Calculated properties

With RPBE on rescaled PBEsol geometries, we obtain for a freestanding [10-10]-oriented nanowire, 0.86 nm in diameter, of Co (P63/mmc) (24 atoms/cell) (remark: a lower magnetic state may have been missed) a maximum atomic magnetic moment of 1.93 Bohr magnetons, an algebraically smallest magnetic moment on any atom (largest moment defined as positive) of 1.71 Bohr magnetons and a sum of local magnetic moments per 24-atom cell of 43.30 Bohr magnetons.